Computed values

r²SCAN+rVV10 gives a substrate-free Hf$_{0.5}$Zr$_{0.5}$O$_{2}$ film 8 cation layers thick, cut parallel to the ($\bar{1}$01) plane of the monoclinic P21/c crystal (Hf/Zr/Hf/Zr plane sequence, 2 O replaced per side per 35 Å² cell, with 2 F for every O removed) (remark: not checked against measurements; the k-mesh can miss a band edge) an E$_{vac}$ − E$_{CBM}$(bulk) averaged over both faces of 4.94 eV.
r²SCAN+rVV10 predicts that a substrate-free ZrO$_{2}$ film 6 cation layers thick, cut parallel to the (001) plane of the monoclinic P21/c crystal (1 O replaced by 2 F apiece on each surface per 27 Å² cell) (remark: not checked against measurements; the k-mesh can miss a band edge) has an E$_{vac}$ − E$_{CBM}$(bulk) averaged over both faces of 3.57 eV.
one-shot HSE06 on r²SCAN+rVV10 orbitals and geometries gives a free-standing (111) film of 5 cation layers cut from non-polar orthorhombic (Pbcn) HfO2 (indexed on a 4.9 × 5.7 × 5.2 Å cell, bare) (remark: not checked against measurements; the k-mesh can miss a band edge) an E$_{vac}$ − E$_{CBM}$(bulk) averaged over both faces of 2.01 eV.